DFT results

Task: estimate the r²SCAN result for RhCu4 (R-3m).
Answer: bulk modulus B_0 183 GPa

Q: What does r2SCAN+rVV10 give for SrIrIn2 (Cmcm)?
A: The volume is 24 Å^3/atom.

Q: What does r²SCAN give for Pu2Tl3 (I4/mmm)?
A: The total magnetic moment per atom is 0.0 μ_B/atom.

Q: What does r2SCAN+rVV10 give for Ba4SnS5 (R-3m)?
A: The total magnetic moment per atom is 0.0 μ_B/atom.

Q: What does r²SCAN give for CoPt8 (I4/mmm)?
A: The mass density is 20.00 g/cm3, the decomposition energy (negative if stable) is -6 meV atom⁻¹, the cohesive energy of the solid is 5.63 eV atom⁻¹ and the total DOS at the Fermi energy is 1.04 per eV per atom.

Task: estimate the r²SCAN result for Ge2Te3 (P-1).
Answer: volume 37 Å^3/atom

Task: estimate the the study of a defect (r2SCAN, against HSE06's band edges) result for a F_{i} center in LuTa3O9 (P2_1/m).
Answer: defect formation energy (DFE) with E_F at the center of the band gap, under defect-favoring growth conditions 1.72 eV and formation energy of the interstitial with the Fermi level at midgap, referenced to the pure element -1.24 eV

Task: estimate the r²SCAN result for Y2AsO (Pmmn).
Answer: bulk modulus B_0 91 GPa